Q: What does GGA-PBE give for monoclinic BaBiO₃ (C2/m) (uniaxial [010] strain of +0.5%)?
A: The ΔE vs. the undeformed cell is 0.175 meV per atom and the applied uniaxial stress (σ > 0 for tension) is 0.656 GPa.

Q: What does MACE-MPA-0 (machine-learned potential) give for ordered Ge₁.₅Si₁.₅N₄ (C2) (+0.75% biaxial strain parallel to (010))?
A: The ΔE vs. the undeformed cell is 1.201 meV per atom and the average in-plane stress (tensile positive) is 2.352 GPa.

Task: estimate the PET-MAD-S 1.6 (machine-learned potential) result for Hf₂Ta₃C₅ (C2/m) (-3% [010] uniaxial strain, lateral dimensions fixed).
Answer: ΔE vs. the undeformed cell 21.27 meV per atom and applied uniaxial stress (σ > 0 for tension) -20.55 GPa

Q: What does MACE-MPA-0 (machine-learned potential) give for CaCu5-type LaCo₅ (uniaxial [11̄00] strain of +1%)?
A: The ΔE vs. the undeformed cell is 0.126 meV per atom and the applied uniaxial stress (σ > 0 for tension) is 0.301 GPa.

Task: estimate the EAM (force field) result for Ti₃W₉Al₄ (C2) ((001) plane strained biaxially by +1.6%, remaining dimensions unchanged).
Answer: ΔE vs. the undeformed cell 15.04 meV per atom and average in-plane stress (tensile positive) 8.574 GPa

Q: What does MACE-MPA-0 (machine-learned potential) give for IrNiSi2 (Pmn21) (+0.75% shear strain between [100] and [001])?
A: The ΔE vs. the undeformed cell is 0.287 meV per atom and the shear stress is 0.914 GPa.

Q: What does MACE-MPA-0 (machine-learned potential) give for Fe₃Mn₆GeSi₂ (P3̄m1) (-0.75% biaxial strain parallel to (0001))?
A: The ΔE vs. the undeformed cell is 1.257 meV per atom and the average in-plane stress (tensile positive) is -2.380 GPa.

Q: What does r2SCAN meta-GGA give for Al₆MoO₁₂ (R3̄) (strained +2.25% in shear between [112̄0] and [11̄00])?
A: The ΔE vs. the undeformed cell is 1.916 meV per atom and the shear stress is 3.030 GPa.

Q: What does rigid-ion Morse (force field) give for B4 MgO (+2% biaxial strain parallel to (112̄0))?
A: The ΔE vs. the undeformed cell is 3.570 meV per atom and the average in-plane stress (tensile positive) is 2.528 GPa.

Task: estimate the DFT-LDA result for CuFeI₄ (Cm) (-1.5% biaxial strain parallel to (001)) (remark: doubtful).
Answer: ΔE vs. the undeformed cell 2.691 meV per atom and average in-plane stress (tensile positive) -1.180 GPa

Task: estimate the PBE+D3(BJ) result for Bi₄O₄Cl₃Br (Amm2) ((001) plane strained biaxially by +3%, remaining dimensions unchanged).
Answer: ΔE vs. the undeformed cell 18.45 meV per atom and average in-plane stress (tensile positive) 4.982 GPa

Task: estimate the PET-OMat-S (machine-learned potential) result for CoNiO₂ (R3̄m) (uniaxial [0001] strain of +0.75%).
Answer: ΔE vs. the undeformed cell 0.345 meV per atom and applied uniaxial stress (σ > 0 for tension) 1.542 GPa